{"formula": "tantalum niobium carbide (Ta2NbC3)", "sg": "C2/m", "case": "point defect S_{C} (site 2 of 2), 1 out of 15", "xc": "PET-OMat-S (machine-learned potential)", "substitutional energy [eV]": 0.82}
{"formula": "BeZnO2", "sg": "I-42d", "case": "Ag substituting for Zn, 1 in 10", "xc": "DFT (PBEsol)", "remark": "doubtful: it includes the strain energy of another functional's geometry", "substitutional energy [eV]": 4.03}
{"formula": "HfZrGe2O8", "sg": "I-4", "case": "Si substituting for Ge (site 2 of 2), 1 in 4", "xc": "WC", "remark": "doubtful: it includes the strain energy of another functional's geometry", "substitutional energy [eV]": -3.23}
{"formula": "α-Mg", "case": "point defect Ag_{Mg}, 1 out of 36", "xc": "DFT-LDA", "remark": "doubtful: it includes the strain energy of another functional's geometry", "substitutional energy [eV]": -0.25}
{"formula": "HgAlInS2Se2", "sg": "C2", "case": "Ga substituting for Hg, 1 in 5", "xc": "DFT (PBE)", "substitutional energy [eV]": 0.02}
{"formula": "AlBN2", "sg": "P3m1", "case": "Ge substituting for B, under -1% of biaxial strain in the (0001) plane, 1 in 9", "xc": "DFT (PBEsol)", "substitutional energy [eV]": 3.31}
{"formula": "LiSbSn2O6", "sg": "R3", "case": "point defect In_{Sn} (site 1 of 2), 1 out of 6", "xc": "rev-vdW-DF2", "substitutional energy [eV]": 0.04}
{"formula": "lead zirconium titanium oxide (Pb3ZrTi2O9)", "sg": "Pmm2", "case": "point defect Cu_{Pb} (site 2 of 2), 1 out of 6", "xc": "DFT (PBEsol)", "substitutional energy [eV]": 2.11}
{"formula": "3C-SiC", "sg": "F-43m", "case": "point defect B_{Si}, 1 out of 27", "xc": "SevenNet-l3i5 (machine-learned potential)", "substitutional energy [eV]": 1.46}
{"formula": "Hf-Os compound HfOs2", "sg": "P63/mmc", "case": "point defect Ti_{Hf}, 1 out of 12", "xc": "DFT (r2SCAN)", "substitutional energy [eV]": 0.57}
{"formula": "Ga3Al2As4Sb", "sg": "Cm", "case": "point defect Ge_{Ga} (site 3 of 3), 1 out of 9", "xc": "DFT (PBE)", "remark": "doubtful: it includes the strain energy of another functional's geometry", "substitutional energy [eV]": 1.07}
{"formula": "Sr", "sg": "Fm-3m", "case": "Ba substituting for Sr, 1 in 27", "xc": "DFT (PBEsol)", "remark": "doubtful", "substitutional energy [eV]": -0.06}
{"formula": "ordered Sb2Se1.5Te1.5", "case": "point defect P_{Te} (site 3 of 3) in a sheet, 1 out of 6", "xc": "PET-OMat-S (machine-learned potential)", "substitutional energy [eV]": 0.91}
{"formula": "ordered Sn0.5Si0.5O2", "sg": "Cmmm", "case": "point defect Zr_{Sn}, biaxial ε∥ = +2% on (001) ≡ {001}_tet, doping level 1/4", "xc": "MACE-MPA-0 (machine-learned potential)", "substitutional energy [eV]": -4.63}
{"formula": "GeSb2Se2Te2", "sg": "R3m", "case": "point defect Cd_{Sb} (next to 6 Se), 1 out of 8", "xc": "rVV10", "remark": "doubtful: it includes the strain energy of another functional's geometry", "substitutional energy [eV]": -0.42}
{"formula": "Si5C", "sg": "P3m1", "case": "point defect N_{C}, 1 out of 4", "xc": "DFT (r2SCAN)", "remark": "doubtful: it includes the strain energy of another functional's geometry", "substitutional energy [eV]": -0.92}